wulfenite (PbMoO₄) [I4₁/a, #88] by r2SCAN -> density 6.79 g/cm³, energy above the lowest-energy combination of other phases -87 meV atom⁻¹, cohesive energy 5.28 eV/atom [experimental value: density = 6.7 g/cm³ (tetragonal, 298 K)]
FeIn2Si [P21] by r2SCAN -> density 6.81 g/cm³, cohesive energy 3.60 eV/atom, DOS at the Fermi level 0.42 per eV per atom
ZrTcBN [Cmcm, #63] by r2SCAN -> density 8.12 g/cm³, energy above the lowest-energy combination of other phases 34 meV atom⁻¹, cohesive energy 6.90 eV/atom, DOS at the Fermi level 0.38 per eV per atom
Mg₃MoN₄ [C2, #5] by r2SCAN -> density 4.55 g/cm³, cohesive energy 4.63 eV/atom
Mn₃CoH [P4/mmm, #123] by r2SCAN -> density 6.74 g/cm³, energy above the lowest-energy combination of other phases 147 meV atom⁻¹, cohesive energy 3.36 eV/atom, DOS at the Fermi level 0.34 per eV per atom
FeNiSi [Pnma, #62], NM calculation by r2SCAN -> density 7.52 g/cm³, cohesive energy 4.83 eV/atom, DOS at the Fermi level 0.836 per eV per atom
CaSc2Ni [Pmc21] by r2SCAN -> density 3.15 g/cm³, energy above the lowest-energy combination of other phases 19 meV atom⁻¹, cohesive energy 3.93 eV/atom, DOS at the Fermi level 0.93 per eV per atom
ordered Sc₀.₆In₀.₄N [I4/mmm, #139] by r2SCAN -> density 6.07 g/cm³, energy above the lowest-energy combination of other phases 92 meV atom⁻¹, cohesive energy 5.34 eV/atom